First-principles data

Q: What does r²SCAN give for the (010) surface of Ag2ZnSiS4 (Pmn21) (13.8 Å film)?
A: The E_vac − E_VBM is 5.50 eV.

Q: What does vdW-DF-C09 give for a (110) slab of triclinic LiC2HO2 (P-1) (8.9 Å thick layer)?
A: The computed lowest direct band-gap energy E_dir is 2.655 eV.

Q: What does GGA-PBEsol give for a neutral O vacancy (next to 2 Al and 1 Fe) in FeAlO4 (I41md) (36-atom cell) (remark: not the ground state)?
A: The total magnetic moment per cell is 18 Bohr magnetons and the maximum spin magnetic moment on a single atom is 2.707 Bohr magnetons.

Q: What does PET-OMAD-S (machine-learned potential) give for monoclinic CsCuTiSe3 (P21/m)?
A: The GH is 18.91 GPa, the polycrystalline Young's modulus (Hill) is 47.91 GPa, the maximum phonon frequency at Γ (simulation cell) is 285.5 cm⁻¹, the Hill-averaged Poisson ratio is 0.267, the longitudinal wave velocity of the polycrystalline aggregate is 3.325 km s⁻¹ and the polycrystalline transverse sound velocity is 1.875 km s⁻¹.

Task: estimate the GGA-PBEsol result for a (10-11) slab of rhombohedral Sc4HfN4 (R-3m) (8.2 Å thick layer).
Answer: avg. NN distance rNN 2.107 Å, film thickness (nucleus to nucleus) 7.354 Å and shortest nearest-neighbor distance 2.019 Å

Q: What does r²SCAN give for rhombohedral Co3Ag3Cu2 (R3m)?
A: The ΔHf is 0.25 eV per atom.

Task: estimate the r²SCAN result for a (010) film of Sc3Ta2NbC6 (about 14 Å thick ({11-20} on the underlying hexagonal axes)).
Answer: E_vac − EF 3.77 eV

Q: What does GGA-PBEsol give for the (100) surface of Fe8Sn (I4/mmm) (11.3 Å film) (remark: doubtful)?
A: The magnetic moment per atom is 1.40 μ_B/atom.

Q: What does GGA-PBEsol give for a (110) slab of tetragonal LaAuCuGa2 (P4/nmm) (4.3 Å thick layer)?
A: The surface formation energy is 1.21 J m⁻².

Task: estimate the AM05 result for the (001) surface of TeSe (P212121) (5.6 Å film) (remark: doubtful: it includes the strain energy of another functional's geometry).
Answer: surface formation energy 0.10 J m⁻²

Task: estimate the HSE result for a gallium dopant on a gold site (Ga_Au) in monoclinic LaAu2ZnAl2 (C2/m) (1/8 substitution).
Answer: substitution energy 0.41 eV

Q: What does rMS-RPBEl give for a (001) slab of monoclinic BaAgI3 (C2/m) (15.2 Å thick layer)?
A: The electron affinity is 2.15 eV.